Task: estimate the DFT-r2SCAN result for HfPt8 (C2/m, #12).
Answer: N(E) within ~0.4 eV of EF 0.810 states/eV per atom

Task: estimate the DFT (LDA) result for Ag2AlCu2Ti (Amm2, #38).
Answer: N(E) within ~0.4 eV of EF 0.395 states/eV per atom

Task: estimate the r2SCAN+rVV10 result for B6V5 (Cmmm, #65).
Answer: N(E) within ~0.4 eV of EF 0.354 states/eV per atom

Task: estimate the SCAN result for HfRhSn (P-62c).
Answer: N(E) within ~0.4 eV of EF 0.314 states/eV per atom

Task: estimate the BEEF-vdW result for Ag2Cu3 (P4/nmm).
Answer: N(E) within ~0.4 eV of EF 0.302 states/eV per atom

Q: What does DFT-PBEsol give for the point defect Li_Ag in hcp metallic silver (with 2.78% lithium)?
A: The N(E) within ~0.4 eV of EF is 0.290 states/eV per atom.

Task: estimate the DFT-r2SCAN result for the point defect Na_W in wolfram (W) (Im-3m, #229) (on 1 of 32 sublattice sites).
Answer: N(E) within ~0.4 eV of EF 0.403 states/eV per atom

Q: What does DFT-r2SCAN give for CsI6NbRb (F-43m, #216)?
A: The N(E) within ~0.4 eV of EF is 0.785 states/eV per atom.

Q: What does DFT-PBEsol give for the point defect V_Zr^0 (next to 3 C and 3 N) in ordered Hf1.5Zr1.5C2N (P-3m1, #164) (36-atom host supercell)?
A: The N(E) within ~0.4 eV of EF is 0.180 states/eV per atom.

Q: What does HSE12s give for the point defect O_C (site 3 of 7) in C7Nb2Ta3V2 (R3m, #160) (with 14.3% oxygen)?
A: The N(E) within ~0.4 eV of EF is 0.373 states/eV per atom.

Task: estimate the DFT-r2SCAN result for Mo2CSi (P-6m2).
Answer: N(E) within ~0.4 eV of EF 0.462 states/eV per atom

Q: What does HSE12s give for a neutral Sc-on-Pd antisite (site 3 of 4) in ScPd9Ag2 (P4/mmm) (24-atom cell)?
A: The N(E) within ~0.4 eV of EF is 0.374 states/eV per atom.